First-principles data

When Ge2TeS in P2_1/m is calculated with HSE06, the net spin moment is 0.00 Bohr magnetons per atom. We ran HSE06 on SrBi2O6 in P-31m and found that its HSE06-calculated position of the strongest infrared absorption line is 456 cm^-1, its HSE06 I_IR of the most intense line is 2977 km/mol per formula unit, its volume-normalised total infrared band strength at the HSE06 level is 38.39 km/mol per Å³, its relative contribution of the most intense peak to the total infrared intensity at the HSE06 level is 54 % and its ω_max(Γ) in HSE06 without LO-TO splitting is 598 cm^-1. When La(CN2)Cl in P2_1/m is calculated with Boltzmann equation in r2SCAN, the wave-like tunneling fraction of the lattice thermal conductivity at 300 K from the Boltzmann transport equation with r2SCAN is 5.34 %, the κ_ph anisotropy ratio (max/min, 300 K, r2SCAN-BTE) is 1.54, the lattice thermal conductivity along the least conductive direction at 300 K (BTE, r2SCAN) is 2.75 W/m·K, the average frequency-normalised phonon linewidth at 300 K (Boltzmann transport, r2SCAN) is 1.97 % and the direction-averaged lattice contribution to the thermal conductivity at 300 K from Boltzmann transport theory at the r2SCAN level is 3.67 W/m·K. We ran r²SCAN on Ca4Al2Si2O11 in R-3c and found that its D_calc is 3.62 g cm⁻³, its ΔE vs. competing phases is 38 meV/atom and its crystal binding energy relative to isolated atoms is 6.24 eV atom⁻¹. Experimentally, Co2P (Pnma) has a density of 7.55 g/cm³ (theoretical density). When orthorhombic dicobalt phosphide is calculated with r²SCAN, the D_calc is 7.75 g cm⁻³, the ΔE vs. competing phases is 50 meV/atom, the crystal binding energy relative to isolated atoms is 4.69 eV atom⁻¹ and the electronic DOS g(E_F) is 0.25 per eV per atom. When LiGe3SbTe5 in R3m (temperature: 600) is calculated with scattering in proportion to the density of states in r2SCAN with spin-orbit coupling, the S (undoped, T = 600 K, τ⁻¹ ∝ DOS) is -116 uV/K. We ran r²SCAN on Cu2ZnGeSe2S2 in C2 (carriers: holes, per-atom: 0.05) and found that its superconducting critical temperature T_c at a hole concentration of 0.05 per atom in r2SCAN is 0.0 K, its T_c (anisotropic, r2SCAN, 0.05 holes/atom) is 0.0 K, its e-ph coupling parameter for 0.05 doped holes per atom using the r²SCAN functional is 0.13 and its logarithmic average frequency of the Eliashberg function α²F(ω) from r2SCAN with 0.05 doped holes per atom is 14.1 meV. We ran PBEsol on ErCoC in P4_2/mmc (remark: 4f moments left out; the magnetic order is undecided) and found that its maximum local moment m_max is 0.33 μB, its saturation magnetic polarisation J_s is 0.10 T, its modulus of the electron spin polarization P(E_F) is 35 % and its lowest energy among non-FM spin configurations, referenced to FM is 1 meV per magnetic atom. When the (103) surface of scandium sesquisulfide (Sc2S3) in Fddd is calculated with r²SCAN, the surface formation energy is 0.56 J m-2. We ran r2SCAN+rVV10 on LiBaSb in P63/mmc and found that its aa component of the lattice thermal conductivity tensor at 300 K (BTE with r2SCAN force constants) is 3.89 W/m·K, its κ_L along b at 300 K (r2SCAN, phonon BTE) is 3.89 W/m·K, its r2SCAN BTE lattice thermal conductivity along c at 300 K is 3.49 W/m·K, its Λ at κ_cum/κ_L = 0.5 (r2SCAN phonon BTE, 300 K) is 25.7 nm, its average lattice thermal conductivity κ_L at 300 K without isotope scattering (Boltzmann transport equation, r2SCAN) is 3.85 W/m·K and its r2SCAN BTE 4ph share of heat-carrying phonon scattering at T = 300 K is 23.7 %. We ran r2SCAN+U on NiPt3O6 in Pbam and found that its bulk modulus B_0 is 223 GPa. When LaTeCl in P4/nmm is calculated with r2SCAN+rVV10, the aa component of the lattice thermal conductivity tensor at 300 K (BTE with r2SCAN force constants) is 4.59 W/m·K, the κ_L along b at 300 K (r2SCAN, phonon BTE) is 4.59 W/m·K, the r2SCAN BTE lattice thermal conductivity along c at 300 K is 3.47 W/m·K, the Λ at κ_cum/κ_L = 0.5 (r2SCAN phonon BTE, 300 K) is 13.2 nm, the average lattice thermal conductivity κ_L at 300 K without isotope scattering (Boltzmann transport equation, r2SCAN) is 4.30 W/m·K and the r2SCAN BTE 4ph share of heat-carrying phonon scattering at T = 300 K is 8.0 %.